DFT-r2SCAN run on Zr2BS MAX phase finished: net moment = 0.00 μB per atom
r2SCAN+rVV10 run on Sn3InCsSe2S6 in P-3m1 finished: energy of formation = -0.72 eV per atom
DFT-r2SCAN run on Ta3GdO9 in P2_1/m, Ag interstitial (remark: may include the filling of a band) finished: binding energy of one added Ag atom = -2.77 eV
DFT-r2SCAN run on (100) Ni3Ge2Si surface in P2_1/c finished: adsorption energy of O by r2SCAN = 0.66 eV, adsorption energy of H less that of O by r2SCAN = -0.86 eV
r2SCAN+rVV10 run on ZnMgSi2N4 in Pc finished: net moment = 0.00 μB per atom
DFT-r2SCAN run on Mo2PtN in P63/mmc, (10-10) surface finished: surface energy = 2.08 J/m²
DFT-r2SCAN run on Bi6Sn9OSe2 in Cm finished: net moment = 0.00 μB per atom
band alignment (HSE06, as a correction to r2SCAN+rVV10) run on Ba2CaMoO6 in I4/m, (001) surface, against: GaAs (remark: from the mean of two faces 1.1 eV apart) finished: limiting barrier from GaAs by HSE06 = 0.53 eV
DFT-r2SCAN run on NaK2 in P4_2/mnm finished: computed band gap = 0.00 eV
DFT-r2SCAN run on Sr2BeSi in R3m finished: shear modulus = 19 GPa, Young's modulus = 47 GPa
DFT-r2SCAN run on (01-11) HfScN2 surface in P-3m1 finished: work function = 3.55 eV
DFT-HSE06 run on YbBe11Se12 in P31m finished: energy of formation = -0.96 eV per atom
DFT-HSE06 run on Zn2PI in I-42d finished: computed band gap = 2.74 eV
GLLB-SC run on tetragonal CdCu2GeSe4 finished: computed excess of the least direct gap over the band gap in GLLB-SC = 0.00 eV
a learned potential, in random cells that it relaxed and DFT didn't run on RbTaTeO6 in P-31c, pair: Ta Te finished: ordering energy by a learned potential, in cells that it relaxed and DFT didn't = -13 meV per atom
r2SCAN+U run on TaCr11Ca12O48 in C222 (remark: the magnetic order is undecided) finished: largest atomic moment = 0.18 μB, size of the spin polarisation at Fermi level = 100 %